Calculations on Al2NP (Pmc21) with PET-OMAD-S (machine-learned potential) yield a B0 of 124 GPa.
Calculations on LaHfGe (P4/nmm) with PET-OMat-S (machine-learned potential) yield a B0 of 57 GPa.
Calculations on NaBaLaBr6 (P3) with PBEsol yield a B0 of 31 GPa.
With PBEsol, we obtain for ScPd2Al3 (P6/mmm) a B0 of 127 GPa.